Simulation summary

When Be3ZnTe4 in P-43m is calculated with r²SCAN, the lowest zone-centre optic mode frequency (negative when imaginary) is 80.97 cm⁻¹.
We ran PET-MAD-S 1.6+D3(BJ) (machine-learned potential) on AgCd2AlTe4 in I-42m and found that its lowest zone-centre optic mode frequency (negative when imaginary) is 29.95 cm⁻¹.